First-principles data

rhombohedral TiAl3O6 (space group R3), +2.25% (0001) biaxial strain / DFT (PBEsol) / average DOS within approximately ±0.2 eV of the Fermi level: 0.515 states/eV per atom / spin polarization near EF: 100 % / max. atomic spin moment ms: 0.773 μ_B / ΔE vs. the undeformed cell: 13.47 meV/atom / ⟨σ∥⟩ (tension positive): 10.44 GPa
GaAlAs2 (space group P3m1) / DFT (PBE) / lattice constant a: 4.049 angstrom / cell length c: 13.32 angstrom / theoretical density: 4.330 g/cm³ / mean nearest-neighbour (NN) spacing: 2.483 angstrom / minimum first-shell distance around Al: 2.479 angstrom / maximum first-shell Al–neighbour separation r_max: 2.491 angstrom
Ti4TaC2N3 (space group R3m) / PET-MAD-S 1.6 (machine-learned potential) / enthalpy of formation: -1.52 eV per atom
trigonal Mn3Ni6InGa2 (space group P-3m1), -2.4% (0001) biaxial strain / MACE-MPA-0 (machine-learned potential) / ΔE vs. the undeformed cell: 13.96 meV/atom / ⟨σ∥⟩ (tension positive): -7.293 GPa
orthorhombic SnSi3O8 (space group Cmmm) / rigid-ion Morse (force field) / mean atomic volume: 9.2 Å^3/atom
trigonal Li5AgCl6 (space group P-3m1), -3% uniaxial deformation along [1-100] / HSE06@PBE / calculated electronic band gap: 4.97 eV
tetragonal MgAl (space group P4/mmm) / PBEsol+SOC / average DOS within approximately ±0.2 eV of the Fermi level: 0.404 states/eV per atom / Fermi velocity averaged over the Fermi surface: 11.66 10⁵ m/s
orthorhombic Ga3AlSb4 (space group Amm2), +2% uniaxial deformation along [010] / PBE0@PBE / calculated electronic band gap: 1.43 eV